tetragonal SnGe₂Si(0 0 1) (I-42d, tetragonal) (top layer a half-occupied layer of Ge, then SnSi, from the bulk band edges) was studied in r²SCAN, where its E_vac − E_CBM equals 3.9 eV.
A chemically disordered alloy of YAl₀.₅V₀.₅O₃ (Pnma, orthorhombic) was studied in HSE, where its calculated bandgap equals 2.6 eV.
Within HSE, orthorhombic Na₂S₂O₆·2H₂O(0 1 1) (Pnma, orthorhombic) (top layer H, then O, from the bulk band edges) is found to have an E_vac − E_CBM of 0.7 eV.
Within HSE, the (11-20) surface of Mg4TeSe3 (R3m) (ending in Mg4TeSe3 over Mg4TeSe3, from the bulk band edges) is found to have an ionization potential (IP) of 5.8 eV.